## C (space group Fd-3m), Mo on C's site, charge -1, 1 unpaired electron
DFT-r2SCAN results
remark: rough, as its electronic state depends on the k-points; the force constants are rough
Mo–C bond-stretching stiffness for each of the 4 C atoms closest to Mo: 29.7 eV/Å²